We ran r2SCAN on HSE06 geometries on a vacancy–vacancy defect pair (Va<sub>O</sub>–Va<sub>O</sub>) in monoclinic zirconium dioxide (charge +1, spin 1/2, on the O site with 4 Zr at a mean 2.21 Å and the O site with 3 Zr at a mean 2.09 Å, about C1 symmetry, nucleus: Zr with 6 O at 2.05 to 2.18 Å, 4.14 Å from the atom with the most spin) (remark: hardly checked against measurements for such a metal; the orbital term is left out, and may be large; the isotropic part lacks core polarization; in a test radical the isotropic part was over 25% off the all-electron value) and found that its axial ⁹¹Zr hyperfine coupling b (A∥ = a + 2b) is -8.71 MHz.